Calculated properties

Formula	Space group	Case	Theory	Remark	Result
isolated slab with 4 metal-atom layers built from bulk ferroelectric Pca21 Hf<sub>0.5</sub>Zr<sub>0.5</sub>O<sub>2</sub> in the (001) orientation	-	polar axis [001], Hf planes alternating with Zr planes, 1×2 cell, 1 × (O²⁻ adsorbed on the + face, O²⁻ removed from the − face) per 53 Å² cell	r²SCAN+rVV10	not checked against measurements; it may have no barrier to the lower form; only metastable	energy above the lowest structure found for this film 150 meV per cation; vacuum level at the polarization's positive face minus that at its negative face -0.27 eV
α-quartz silica	P3<sub>2</sub>21	pair made of a carbon atom occupying a silicon lattice site and an oxygen vacancy, N↑ − N↓ equivalent to 0 μB at q = -2 and 1 μB at q = -3, higher-lying local minimum at q = -2	HISS	it has rearranged away from the named sites; an unsure charge correction; this method missed its lab check	transition level above valence band (-2/-3) 8.33 eV; transition level below conduction band (-2/-3) 0.64 eV
a-InGaZnO<sub>4</sub> (cooling rate 3 K/ps)	-	O atom (bonded to 2 In and 2 Zn; 3.62 Å from the defect) at an O vacancy with one H 4.4 Å away (charge +1; as H on metal; the missing O was bonded to 2 Ga and 1 Zn; the metals nearest to the vacant site are Ga at 1.8 Å, Ga at 2.0 Å, Zn at 2.7 Å, Zn at 2.9 Å and Zn at 3.2 Å)	r2SCAN meta-GGA	such values missed their lab check; a learned potential made the glass	quadrupole coupling C_Q of ¹⁷O -1.43 MHz; field-gradient asymmetry η 0.65
beta-Ga2O3	C2/m	C on O's site next to interstitial Li, charge 0, spin 1/2, on the O site with 4 Ga at a mean 2.01 Å, about C1 symmetry, nucleus: Ga with 3 O at 1.82 to 1.94 Å, 1 C at 1.92 Å and 1 Li at 2.33 Å, 1.92 Å from the atom with the most spin	DD-PBE0 on HSE06 geometries	this charge is never the stable one	net spin on the atom (in its Voronoi cell) 0.006 electrons
ligand-exchange pathway from RhF<sub>6</sub> + BCl<sub>3</sub> to RhClF<sub>5</sub> + BCl<sub>2</sub>F in the gas phase	-	-	transition-state theory with Eckart tunneling on ωB97M-V//ωB97X-D3(BJ)	not checked against measurements; in ωB97M-V at 300 °C it's limited by collisions, so only an upper bound; overstated, as the saddle lies below the reactants; the pair may be trapped as a complex	log10 of the rate constant in cm³ molecule⁻¹ s⁻¹ (100 °C, high-pressure limit) -9.6; log10 of the rate constant in cm³ molecule⁻¹ s⁻¹ (200 °C, high-pressure limit) -9.5; log10 of the rate constant in cm³ molecule⁻¹ s⁻¹ (300 °C, high-pressure limit) -9.5; log10 of the rate constant in cm³ molecule⁻¹ s⁻¹ (400 °C, high-pressure limit) -9.5
gas-phase silylation W((CH3)3CN)2(N(CH3)2)2 + SiH4 → W((CH3)3CN)2(N(CH3)2)(SiH3) + HN(CH3)2	-	-	ωB97M-V//ωB97X-D3(BJ)	not checked against measurements	reaction enthalpy at 298 K 40.7 kJ/mol; Gibbs energy of reaction at 100 °C and 1 bar 29.0 kJ/mol; Gibbs energy of reaction at 200 °C and 1 bar 25.4 kJ/mol; Gibbs energy of reaction at 300 °C and 1 bar 21.8 kJ/mol; Gibbs energy of reaction at 400 °C and 1 bar 18.1 kJ/mol
Ta<sub>4</sub>N<sub>3</sub>	I4/mmm	copper interstitial, defect rock salt, vacancies ordered	optB86b-vdW on r²SCAN geometries	not checked against measurements	solution energy (against bulk Cu) 3.18 eV
a-Ga-Zn-O (cation ratio Ga:Zn = 1:1)	-	O atom (bonded to 2 Ga and 1 Zn; 3.55 Å from the defect) at interstitial H (charge -1; as a hydroxyl; nearest metals Ga at 2.4 Å, Ga at 2.6 Å, Zn at 2.7 Å, Ga at 2.8 Å and Ga at 2.8 Å)	LAK on r²SCAN geometries	such values missed their lab check; a learned potential made the glass; metals trap two of the electrons	quadrupole coupling C_Q of ¹⁷O 5.48 MHz
4H-silicon carbide	P6<sub>3</sub>mc	niobium atom occupying a silicon lattice site, 4H polytype, charge -1, spin 1, on the quasi-cubic site of Si, about C3v symmetry, nucleus: Si with 4 C at 1.84 to 1.92 Å, 2.9 Å from the atom with the most spin, mean of 3 alike	HSE06 hybrid DFT	the isotropic part lacks core polarization	isotropic ²⁹Si hyperfine coupling a -25.9 MHz; axial ²⁹Si hyperfine coupling b (A∥ = a + 2b) -0.54 MHz
iridium	Fm-3m	(111) cleavage through a layer of substitutional Zr on Ir sites, 3.91 Zr atoms/nm² (1 per 4 primitive surface cells), charge-neutral supercell, cleaved between atomic layers 2.22 Å apart	r2SCAN meta-GGA	-	traction (at a rigid opening of 0.25 Å) 34.0 GPa; traction (at a rigid opening of 0.45 Å) 39.9 GPa; traction (at a rigid opening of 0.65 Å) 37.5 GPa; traction (at a rigid opening of 0.9 Å) 30.4 GPa; traction (at a rigid opening of 1.4 Å) 16.2 GPa; traction (at a rigid opening of 2.2 Å) 4.73 GPa
In-O bond breaking in In(OH)<sub>2</sub>(H<sub>2</sub>O)-OZn(OH)(H<sub>2</sub>O)<sub>2</sub> by aqueous HF, as a cluster model of an oxide of In, Ga, Zn or Sn (IGZO, ITO and the like)	-	3 additional explicit water molecules, 1 M etchant, alternative to the lowest pathway found, incoming group binds to the metal first	PBE0-D3(BJ)/SMD//B3LYP-D4	this method missed its lab check; the metal has fewer neighbors than in many solids, so may react far more easily than its film; the metal may hold too few waters; ωB97M-V's barriers on metals are below measured ones; forms with a further bridge, which can be much lower, were left out	Gibbs energy barrier at 25 °C (largest rise from the reactants or any minimum reached first) 30.2 kJ/mol
interstitial C at the Σ5 (210)[001] symmetric tilt grain boundary in fcc Cu	-	one C atom per 0.14 nm² of boundary, pulled along its normal at 0 K with the lateral lattice held, 30-site bicrystal 3.6 Å across at its narrowest with boundaries 12 Å apart	RPBE	not checked against measurements	change in the ideal tensile strength from the clean boundary's -10.7 %
single zinc adatom at a close-packed step of Nb(110)	-	-	transition-state theory on PBEsol	the same calculation in r2SCAN+rVV10 missed its lab check on barriers	rate per path of descending the step by a hop (25 °C) 75000 s⁻¹; rate per path of descending the step by a hop (100 °C) 2.2e+06 s⁻¹; rate per path of descending the step by a hop (250 °C) 1.1e+08 s⁻¹; rate per path of descending the step by a hop (400 °C) 9e+08 s⁻¹
monoclinic hafnia	P2<sub>1</sub>/c	pair made of a barium atom occupying a hafnium lattice site and the hydrogen interstitial, overall spin moment 1 μB when the defect charge is -2, 0 μB when it is -3	HSE06 hybrid DFT	one charge is never the lowest (negative U); the host also self-traps holes; such values missed their lab check	emission width at 0 K (hole capture at charge -3) 0.48 eV
aluminum nitride	-	pair made of a beryllium atom occupying an aluminum lattice site and a germanium atom occupying an aluminum lattice site, charge state 0	r2SCAN meta-GGA	-	Bader charge of Al (one atom 3.8 Å from the defect's centre) 2.41 e; Bader charge of Al (mean over 2 atoms 4.0 Å from the defect's centre) 2.41 e; Bader charge of Al (mean over 2 atoms 4.3 Å from the defect's centre) 2.41 e
protolytic elimination of CH<sub>4</sub> from Sn(CH<sub>3</sub>)<sub>4</sub> + CH<sub>3</sub>OH to form Sn(CH<sub>3</sub>O)(CH<sub>3</sub>)<sub>3</sub> in the gas phase	-	-	r²SCAN-D4//ωB97X-D3(BJ)	-	reaction enthalpy at 298 K -60.8 kJ/mol
the product complex of the gas-phase ligand exchange SnCl2 + In(CH3)3 → Sn(CH3)Cl + In(CH3)2Cl	-	singlet	r²SCAN-D4//ωB97X-D3(BJ)	not checked against measurements	enthalpy at 298 K relative to the separated reactants -133.6 kJ/mol
rock salt-type GaN:Li,Ta (12.5% Li, 12.5% Ta, relative to all cations)	-	fully relaxed, single Ga<sub>36</sub>Li<sub>6</sub>Ta<sub>6</sub>N<sub>48</sub> SQS	HSE06 on r²SCAN+rVV10 geometries	not checked against measurements	highest filled level relative to the wurtzite phase's (aligned at the anions) -0.95 eV; lowest empty level relative to the wurtzite phase's (aligned at the anions) 0.39 eV
hydroxylated monoclinic ZrO<sub>2</sub>(-111) surface (4.5 bridging OH/nm²)	-	surface Zr atom (bonded to 6 O, and to N of the adsorbate; 1.5 Å below the adsorbate-free surface's top heavy atom) beside intact adsorbed trisilylamine, θ = 0.75 nm⁻²	PBEsol ΔSCF on r²SCAN+rVV10 geometries	its lab check passed, but had no case like this; its calibration, in a metal, may not carry over; less sure for a transition metal in a compound	core-level Zr 3d5/2 binding energy (from the vacuum level of the adsorbate-free surface, calibrated to one measured line) 185.77 eV
bixbyite In2O3	Ia-3	Se on O's site, net spin 0 μB at charge +2 and 1 μB at charge +1	r2SCAN meta-GGA	one charge is never the lowest (negative U); the host also self-traps holes; such barriers missed their lab check, and real ones can be far lower	classical capture barrier from the configuration-coordinate curves (hole capture at charge +1) 0.04 eV
bare β-Si3N4(0001)	-	C atom (bonded to N and 3 C) of intact adsorbed Ta(NtBu)(NEt2)3, coverage 0.67 per nm²	r²SCAN ΔSCF on r²SCAN+rVV10 geometries	not checked against measurements; the surface is metastable, as it has a lower form	core-level C 1s binding-energy shift (relative to C bonded to N and 3 C in gaseous Ta(NtBu)(NEt2)3) 1.04 eV; initial-state part of the C 1s shift (relative to C bonded to N and 3 C in gaseous Ta(NtBu)(NEt2)3) 1.89 eV; final-state (screening) part of the C 1s shift (relative to C bonded to N and 3 C in gaseous Ta(NtBu)(NEt2)3) -0.85 eV
(Ca, Hf)-codoped w-Al<sub>0.67</sub>Sc<sub>0.33</sub>N with Ca on 4.17% and Hf on 4.17% of cation sites	-	zero stress, one Al<sub>28</sub>Sc<sub>16</sub>Hf<sub>2</sub>Ca<sub>2</sub>N<sub>48</sub> special quasirandom structure (SQS), single-domain	DFT-LDA	not checked against measurements	elastic constant C11 285 GPa; elastic constant C12 158 GPa; elastic constant C13 142 GPa; elastic constant C33 165 GPa; elastic constant C44 98 GPa
amorphous indium gallium zinc oxide with an atomic ratio of In:Ga:Zn = 2:1:3	-	In atom (bonded to 6 O at 2.05 to 2.48 Å), quenched sample no. 7, free of defects	r2SCAN meta-GGA	such values missed their lab check, which had only other elements; a learned potential made the glass	quadrupole coupling C_Q of ¹¹⁵In -352 MHz; field-gradient asymmetry η 0.36
Sb-doped rutile TiO<sub>2</sub> (4 Sb on Ti sites and 1 Ti vacancy per 16 formula units)	-	stress-free C2/m cell, most stable ordering found, in the frame of the ideal rutile cell with a ≤ b	PBEsol on r²SCAN+rVV10 geometries	not checked against measurements; the rutile cell can't hold a distortion that may lower it	mean Born effective charge of O along a -2.54 e; mean Born effective charge of O along b -2.57 e; mean Born effective charge of O along c -3.05 e